- AgCuRb4P2 [C2/m], 1 + 1 superlattice: HSE average distance from Ag to its 2 nearest neighbors 2.445 angstrom, average distance from Cu to its 2 nearest neighbors 2.259 angstrom
- AgPO2 [Pm]: HSE06+D3 average distance from Ag to its 2 nearest neighbors 2.231 angstrom
- AuAgLi2P4 [P1], 2 + 2 superlattice: GGA-PBEsol average distance from Ag to its 2 nearest neighbors 2.422 angstrom